Calculations on MnNiAl [P63/mmc] with PBE yield a density of states within about 0.2 eV of the Fermi energy of 0.647 states/eV per atom, a spin polarisation of the electronic states near the Fermi level of -43.42 % and a maximum spin magnetic moment on a single atom of 2.960 μ_B.
With PBEsol, we obtain for NbTaC2 [P4/mmm] a density of states within about 0.2 eV of the Fermi energy of 0.329 states/eV per atom and an average band velocity magnitude at EF of 8.654 10⁵ m/s.
With PBE, we obtain for VPt3 [Pm-3m] a density of states within about 0.2 eV of the Fermi energy of 1.064 states/eV per atom, a spin polarisation of the electronic states near the Fermi level of 72.27 % and a maximum spin magnetic moment on a single atom of 1.366 μ_B. As measured, VPt3 (phase not stated) has an ordered moment of 1 μB (for V, 1.7 K, atomically ordered).
With PBEsol, we obtain for a (11-20) slab of AlAgAu [R3m] (4.4 Å thin film) a density of states within about 0.2 eV of the Fermi energy of 0.523 states/eV per atom.
With PBE, we obtain for a (0001) slab of Ag2Au [P-3m1] (21.7 Å thin film) a density of states within about 0.2 eV of the Fermi energy of 0.298 states/eV per atom.
With rev-vdW-DF2, we obtain for a 2D slab of SnZrS2Se2 [P2/m] (layer count 2) a density of states within about 0.2 eV of the Fermi energy of 0.194 states/eV per atom.
With PBEsol, we obtain for a (010) slab of Sn8AuPd [C222] (11.5 Å thin film) (remark: doubtful) a density of states within about 0.2 eV of the Fermi energy of 0.437 states/eV per atom.
With PBE+D2, we obtain for a 2D slab of MoTiSe4 [Pmma] (layer count 2) a density of states within about 0.2 eV of the Fermi energy of 0.544 states/eV per atom.